{"formula": "amorphous InGaZnO4 of low density (4.75 g/cm³)", "case": "O atom (bonded to 1 In, 2 Ga and 1 Zn at 1.84 to 2.35 Å), defect-free, quenched sample 6", "xc": "DFT-r2SCAN", "remark": "such values missed their lab check; a learned potential made the glass", "¹⁷O C_Q [MHz]": -3.54, "quadrupolar asymmetry parameter η_Q": 0.46}